Computed values

[DFT-HSE06] Co3Mg2O8 in P63mc: theoretical minimum vertical gap between the valence and conduction bands = 2.30 eV
[DFT-HSE06] Na2CaCeF8 in I-4m2: theoretical minimum vertical gap between the valence and conduction bands = 4.76 eV, theoretical band gap including spin-orbit coupling = 4.60 eV, theoretical minimum vertical band gap in the presence of SOC = 4.62 eV
[DFT-HSE06] CsCeTeS in P-6m2: theoretical minimum vertical gap between the valence and conduction bands = 2.26 eV
[DFT-HSE06] YAcUO6 in P-31c: theoretical minimum vertical gap between the valence and conduction bands = 4.04 eV, theoretical band gap including spin-orbit coupling = 3.78 eV, theoretical minimum vertical band gap in the presence of SOC = 3.78 eV
[DFT-HSE06] Al2Ba3Cu2F16 in P21: theoretical minimum vertical gap between the valence and conduction bands = 5.09 eV
[DFT-HSE06] F5HfIn in P21/c: theoretical minimum vertical gap between the valence and conduction bands = 4.16 eV, theoretical band gap including spin-orbit coupling = 4.08 eV, theoretical minimum vertical band gap in the presence of SOC = 4.14 eV
[DFT-HSE06] Ba3MnS9U2 in P-3m1: theoretical minimum vertical gap between the valence and conduction bands = 1.75 eV
[DFT-HSE06] C6F4I2 in P21/c: theoretical minimum vertical gap between the valence and conduction bands = 4.03 eV, theoretical band gap including spin-orbit coupling = 3.99 eV, theoretical minimum vertical band gap in the presence of SOC = 3.99 eV
[r²SCAN+U] B2K2O6U in R-3m: theoretical minimum vertical gap between the valence and conduction bands = 1.77 eV, theoretical band gap including spin-orbit coupling = 1.55 eV
[r²SCAN+rVV10] CsFeScTe3 in P21/m: theoretical minimum vertical gap between the valence and conduction bands = 0.15 eV, theoretical band gap including spin-orbit coupling = 0.14 eV
[DFT-HSE06] Li5AgCl6 in C2/m: theoretical minimum vertical gap between the valence and conduction bands = 5.50 eV, theoretical band gap including spin-orbit coupling = 5.22 eV
[DFT-HSE06] Ce2LiN3 in Immm: theoretical minimum vertical gap between the valence and conduction bands = 2.35 eV, theoretical band gap including spin-orbit coupling = 1.94 eV
[DFT-HSE06] AlCrMgS4 in Imma: theoretical minimum vertical gap between the valence and conduction bands = 2.47 eV
[DFT-HSE06] BrLuPo in Pmmn: theoretical minimum vertical gap between the valence and conduction bands = 1.66 eV, theoretical band gap including spin-orbit coupling = 0.97 eV, theoretical minimum vertical band gap in the presence of SOC = 1.21 eV
[DFT-HSE06] C6H6AsBrO3 in P21/c: theoretical minimum vertical gap between the valence and conduction bands = 4.99 eV, theoretical band gap including spin-orbit coupling = 4.96 eV
[r²SCAN+rVV10] Br6InKTh in P-31c: theoretical minimum vertical gap between the valence and conduction bands = 3.38 eV, theoretical band gap including spin-orbit coupling = 3.28 eV
[r²SCAN+rVV10] C12H8AgF6N6P in P-1: theoretical minimum vertical gap between the valence and conduction bands = 0.54 eV
[DFT-HSE06] BaEuSn in Pnma: theoretical minimum vertical gap between the valence and conduction bands = 0.28 eV
[DFT-HSE06] Ag3TaTe2Se2 in Cmm2: theoretical minimum vertical gap between the valence and conduction bands = 2.49 eV, theoretical band gap including spin-orbit coupling = 1.88 eV, theoretical minimum vertical band gap in the presence of SOC = 2.42 eV
[DFT-HSE06] C4H7GaO8 in Ibam: theoretical minimum vertical gap between the valence and conduction bands = 6.50 eV, theoretical band gap including spin-orbit coupling = 6.43 eV
[DFT-HSE06] GeRbSSe2Tl in C2/m: theoretical minimum vertical gap between the valence and conduction bands = 2.55 eV, theoretical band gap including spin-orbit coupling = 2.20 eV, theoretical minimum vertical band gap in the presence of SOC = 2.46 eV
[DFT-HSE06] Rb2Pb3Br8 in C2/m: theoretical minimum vertical gap between the valence and conduction bands = 3.96 eV, theoretical band gap including spin-orbit coupling = 3.38 eV, theoretical minimum vertical band gap in the presence of SOC = 3.45 eV
[DFT-HSE06] BaCl4Pb in P4/mmm: theoretical minimum vertical gap between the valence and conduction bands = 4.79 eV, theoretical band gap including spin-orbit coupling = 3.78 eV, theoretical minimum vertical band gap in the presence of SOC = 4.30 eV
[DFT-HSE06] GeK2O9Si3 in P63/m: theoretical minimum vertical gap between the valence and conduction bands = 6.64 eV, theoretical band gap including spin-orbit coupling = 6.30 eV
[DFT-HSE06] S3TeTl in C2/m: theoretical minimum vertical gap between the valence and conduction bands = 1.38 eV, theoretical band gap including spin-orbit coupling = 0.83 eV, theoretical minimum vertical band gap in the presence of SOC = 1.25 eV
[DFT-HSE06] sodium iodate in P63: theoretical minimum vertical gap between the valence and conduction bands = 5.63 eV, theoretical band gap including spin-orbit coupling = 5.41 eV, theoretical minimum vertical band gap in the presence of SOC = 5.46 eV
[DFT-r2SCAN] Ca5Bi6O8Cl12 in Immm: theoretical minimum vertical gap between the valence and conduction bands = 3.79 eV, theoretical band gap including spin-orbit coupling = 3.19 eV
[DFT-HSE06] Ba5SnTe6 in C2/m: theoretical minimum vertical gap between the valence and conduction bands = 2.52 eV, theoretical band gap including spin-orbit coupling = 2.18 eV, theoretical minimum vertical band gap in the presence of SOC = 2.42 eV
[DFT-HSE06] CaCuO4Rh in Imma: theoretical minimum vertical gap between the valence and conduction bands = 0.78 eV
[r²SCAN+rVV10] RbKCd2P2 in P-3m1: theoretical minimum vertical gap between the valence and conduction bands = 0.71 eV
[DFT-HSE06] C19H15OP in P-1: theoretical minimum vertical gap between the valence and conduction bands = 3.19 eV, theoretical band gap including spin-orbit coupling = 3.19 eV
[r²SCAN+rVV10] Br6Cs2RhTl in Fm-3m: theoretical minimum vertical gap between the valence and conduction bands = 1.61 eV, theoretical band gap including spin-orbit coupling = 1.35 eV